First-principles data

* Cu5Pd4 [#71]: rev-vdW-DF2 density of states within about 0.4 eV of the Fermi energy 0.595 states/eV per atom
* picotpaulite (Fe2S3Tl): r²SCAN density of states within about 0.4 eV of the Fermi energy 0.589 states/eV per atom
* TaIrNiZn [I-4m2]: HISS density of states within about 0.4 eV of the Fermi energy 0.104 states/eV per atom
* AlGaScZn [#47], Ta incorporated on the Sc sublattice (Ta_Sc), 1 out of 8: HSE06 density of states within about 0.4 eV of the Fermi energy 0.245 states/eV per atom